Calculations on C on Pt's site in PtAl2 [Fm-3m] with RPBE (remark: not checked against measurements) yield a formation energy relative to that of C's most stable site (extreme Pt-rich limit, where a native defect costs no energy) of 0.00 eV, a formation energy relative to that of C's most stable site (extreme Al-rich limit, where a native defect costs no energy) of 0.00 eV and a formation energy relative to that of C's most stable site (chemical potentials midway between their two extremes) of 0.00 eV.